At the DFT (r2SCAN) level, W7Ta (space group Pm-3) shows a V/N of 16.4 Å³/atom.